First-principles data

formula  space group  method  remark  result  experimental value
K2CuP  Cmcm  r2SCAN+rVV10  -  elastic stiffness C44 28.6 GPa; elastic stiffness C55 9.2 GPa; elastic stiffness C66 5.2 GPa  -
Sc3Pd4Cd  R-3m  DFT-r2SCAN  -  orbital-resolved DOS at E_F for Sc 3d (eV⁻¹ per Sc atom) 0.81; orbital-resolved DOS at E_F for Pd 4d (eV⁻¹ per Pd atom) 0.19; orbital-resolved DOS at E_F for Cd 4d (eV⁻¹ per Cd atom) 0.010  -
Mg2RhAl4Ge2  I4/mmm  DFT-r2SCAN  -  shear modulus G 45.1 GPa; modulus of elasticity in tension 115 GPa; Poisson's ratio 0.28; crystallographic density D_x 4.20 g/cc; incompressibility K 86.8 GPa; A_U 0.15  -
MnCl6F2  C2/m  r2SCAN+rVV10  -  Mn magnetic moment 3.18 Bohr magnetons; F magnetic moment 0.05 Bohr magnetons  -
BaRu2Al9  P6/mmm  DFT-r2SCAN  -  real permittivity ε′ at 633 nm 10; imaginary permittivity ε″ at 633 nm 22  -
Hf3CoN  Cmcm  DFT-r2SCAN  -  elastic stiffness C44 82.7 GPa; elastic stiffness C55 126 GPa; elastic stiffness C66 120 GPa  -
B-type holmia  -  DFT-HSE06  4f levels left out  calculated direct band gap 5.84 eV  Ho2O3 (Ia-3): band gap 5.3 eV
CoPt2Se6  C2/m  r2SCAN+rVV10  -  reflectance (λ = 450 nm) 45 %; reflectance (λ = 550 nm) 44 %; reflectance (λ = 633 nm) 42 %; reflectance (λ = 650 nm) 41 %  -
C8H7O9Tb  P-1  r2SCAN+rVV10  -  energy spacing of the two uppermost valence bands 0.00 eV  -
AcThPt2  R-3m  DFT-r2SCAN  -  position of the reflectivity dip 420 nm; reflectance at the dip 23 %  -
SrPd2In2  C2/m  DFT-r2SCAN  -  small-sphere absorption in water over the 400–700 nm range 32 μm²/μm³; small-sphere absorption in water over the 700–1350 nm range 5.3 μm²/μm³  -
Np2Pt2In  P4/mbm  DFT-r2SCAN  -  mean Np Bader volume 20.8 Å3; mean Pt Bader volume 24.5 Å3; mean In Bader volume 24.4 Å3  -